Computed values

Q: What does PBEsol on HSE06 geometries give for Mo on Hf's site in monoclinic HfO2 (space group P21/c) (charge -2, spin 1, about C1 symmetry, nucleus: O with 3 Hf at 2.11 to 2.19 Å and 1 Mo at 2.36 Å, 2.36 Å from the atom with the most spin) (remark: this charge is never the stable one)?
A: The ¹⁷O isotropic hyperfine coupling constant is -5.92 MHz, the ¹⁷O dipolar hyperfine coupling T (A∥ = a_iso + 2T) is 1.12 MHz, the electric quadrupole interaction constant eQV_zz/h of O-17 is -0.98 MHz and the spin density integrated over the atom's Voronoi cell is 0.047 electrons.

Task: estimate the PBEsol on HSE06 geometries result for a vanadium dopant on a Si site in α-quartz SiO2 (charge 0, spin 1/2, about C2 symmetry, nucleus: O with 2 Si at 1.61 Å, 3.99 Å from the atom with the most spin, mean of 2 alike).
Answer: ¹⁷O isotropic hyperfine coupling constant -0.63 MHz, ¹⁷O dipolar hyperfine coupling T (A∥ = a_iso + 2T) -0.19 MHz, electric quadrupole interaction constant eQV_zz/h of O-17 -4.99 MHz and spin density integrated over the atom's Voronoi cell 0.000 electrons

Task: estimate the PBEsol on HSE06 geometries result for a vacancy–vacancy defect pair (V_{O}–V_{O}) in corundum (Al2O3) (charge -1, spin 1/2, about Ci symmetry, nucleus: O with 4 Al at 1.85 to 2.01 Å, 3.2 Å from the atom with the most spin, mean of 2 alike).
Answer: ¹⁷O isotropic hyperfine coupling constant -33.8 MHz, ¹⁷O dipolar hyperfine coupling T (A∥ = a_iso + 2T) -2.89 MHz, electric quadrupole interaction constant eQV_zz/h of O-17 2.24 MHz and spin density integrated over the atom's Voronoi cell 0.027 electrons